First-principles data

RuO4 adsorbed on a full inhibitor layer of benzotriazole (bound by benzotriazole → C6H5N3*; 1.9 per nm²) on clean (0001) surface of ruthenium (lateral cell area: 1.57 nm²) was studied in rev-vdW-DF2//r2SCAN+rVV10 (remark: not checked against measurements), where its adsorption energy for molecular (undissociated) adsorption, negative if favourable equals -3.28 eV. (benzene)(1,3-cyclohexadiene)ruthenium adsorbed on a full inhibitor layer of (dimethylamino)trimethylsilane (bound by SiMe3(NMe2) + H* → SiC3H9* + C2H7N; 0.7 per nm²) on methylated amorphous SiO2 with 2.8 Si-CH3/nm² and 1.4 OH/nm² (model of SiOCH) (lateral cell area: 1.45 nm²) was studied in HSE06-D3(BJ)//r2SCAN+rVV10 (remark: not checked against measurements; one patch of a glass that a learned potential made; the slab may have a lower form), where its adsorption energy for molecular (undissociated) adsorption, negative if favourable equals -0.74 eV. MoCl5 adsorbed on a full inhibitor layer of butylphosphonic acid (bound by BuPO3H2 + H* → PC4H10O3* + H2; 5.1 per nm²) on Si(100)-(2×1), with one H on each dimer atom (1.18 nm² cell) was studied in HSE06-D3(BJ)//r2SCAN+rVV10 (remark: not checked against measurements; its electronic state is in doubt), where its adsorption energy for molecular (undissociated) adsorption, negative if favourable equals -0.58 eV. Within optB88-vdW//r2SCAN+rVV10, tetrakis(dimethylamido)hafnium adsorbed on a full inhibitor layer of acetic acid (bound by AcOH → C2H3O2* + ½ H2; 7.4 per nm²), less one molecule per cell, on clean (110) surface of tungsten (lateral cell area: 1.48 nm²) (remark: not checked against measurements) is found to have an adsorption energy for molecular (undissociated) adsorption, negative if favourable of -0.70 eV. Bis(cyclopentadienyl)dimethylhafnium adsorbed on a full inhibitor layer of acetylacetone (enol) (bound by Hacac + NH2* → C5H7O2* + NH3; 3.4 per nm²), less one molecule per cell, on amorphous Si3N4 with 4.3 NH2 and 4.3 NH per nm² (1.16 nm² cell) was studied in optB88-vdW//r2SCAN+rVV10 (remark: not checked against measurements; one patch of a glass that a learned potential made; the slab has a lower form), where its adsorption energy for molecular (undissociated) adsorption, negative if favourable equals -1.03 eV. (cyclopentadienyl)tris(dimethylamido)hafnium adsorbed on a full inhibitor layer of pivalic acid (bound by tBuCOOH + OH* → C5H9O2* + H2O; 3.3 per nm²) on amorphous HfO2 with 6.7 OH per nm² (1.19 nm² cell) was studied in rev-vdW-DF2//r2SCAN+rVV10 (remark: not checked against measurements; one patch of a glass that a learned potential made), where its adsorption energy for molecular (undissociated) adsorption, negative if favourable equals -0.60 eV. MoCl5 adsorbed on a full inhibitor layer of 1,3-dimethylimidazol-2-ylidene (bound by IMe → C5H7N2* + ½ H2; 2.6 per nm²), less one molecule per cell, on clean (110) surface of molybdenum (lateral cell area: 1.54 nm²) was studied in optB88-vdW//r2SCAN+rVV10 (remark: not checked against measurements), where its adsorption energy for molecular (undissociated) adsorption, negative if favourable equals -5.15 eV. MoCl5 adsorbed on a full inhibitor layer of ethanol (bound by EtOH + OH* → C2H5O* + H2O; 4.7 per nm²), less one molecule per cell, on amorphous Ta2O5 surface bearing 4.7 OH groups per nm² (lateral cell area: 1.27 nm²) was studied in r2SCAN+rVV10 (remark: not checked against measurements; it binds more strongly between the inhibitors; one patch of a glass that a learned potential made; the slab has a lower form), where its adsorption energy for molecular (undissociated) adsorption, negative if favourable equals -1.17 eV. Tricarbonyl(trimethylenemethane)ruthenium adsorbed on a full inhibitor layer of aniline (bound by aniline + OH* → C6H6N* + H2O; 4.5 per nm²) on amorphous Al2O3 surface bearing 7.2 OH groups per nm² (lateral cell area: 1.11 nm²) was studied in r2SCAN+rVV10 (remark: not checked against measurements; one patch of a glass that a learned potential made; the slab has a lower form), where its adsorption energy for molecular (undissociated) adsorption, negative if favourable equals -0.47 eV. Within ωB97M-V//r2SCAN+rVV10, HfCl4 adsorbed on a full inhibitor layer of (dimethylamino)trimethylsilane (bound by SiMe3(NMe2) + H* → SiC3H9* + C2H7N; 2.7 per nm²), less one molecule per cell, on amorphous WO3 with 4.1 OH/nm² (model of the native oxide on W) (lateral cell area: 1.46 nm²) (remark: not checked against measurements; one patch of a glass that a learned potential made) is found to have an adsorption energy for molecular (undissociated) adsorption, negative if favourable of -1.27 eV. Within optB88-vdW//r2SCAN+rVV10, bis(ethylcyclopentadienyl)ruthenium adsorbed on a full inhibitor layer of pivalic acid (bound by tBuCOOH → C5H9O2* + ½ H2; 3.9 per nm²), less one molecule per cell, on pristine TiN(100) (lateral cell area: 1.78 nm²) (remark: not checked against measurements; its electronic state is in doubt) is found to have an adsorption energy for molecular (undissociated) adsorption, negative if favourable of -0.77 eV. Within optB88-vdW//r2SCAN+rVV10, tricarbonyl(trimethylenemethane)ruthenium adsorbed on a full inhibitor layer of 2,2,6,6-tetramethyl-3,5-heptanedione (enol) (bound by Hthd → C11H19O2* + ½ H2; 1.3 per nm²) on clean (111) surface of copper (lateral cell area: 1.48 nm²) (remark: not checked against measurements; the inhibitors move aside, over an unknown barrier) is found to have an adsorption energy for molecular (undissociated) adsorption, negative if favourable of -0.29 eV.